Computed values

formula, case, theory, remark, Ti 2p3/2 core-level binding energy relative to EF (calibrated against one experimental peak) [eV]
bare C54-TiSi2(001), "surface Ti atom (bonded to 6 Si, and to O of the adsorbate; level with the adsorbate-free surface's top heavy atom) beside reacted SOCl2 (split into S (on Si and Ti), O (on Si and Ti) and 2 × Cl (on Ti)), coverage 0.64 per nm²", r²SCAN ΔSCF on r²SCAN+rVV10 geometries, "its lab check passed, but had no case like this; the thin slab distorts; the surface is metastable, as it has a lower form; its calibration, in a metal, may not carry over; other products may be lower", 454.17
bare TiN(100), "surface Ti atom (bonded to 5 N, and to Cl of the adsorbate; level with the adsorbate-free surface's top heavy atom; one of 3 alike) beside intact adsorbed InCl3, coverage 0.86 per nm²", PBEsol ΔSCF on r²SCAN+rVV10 geometries, "its lab check passed, but had no case like this; partly dissociated, with a bond stretched by over 18%; its calibration, in a metal, may not carry over", 455.08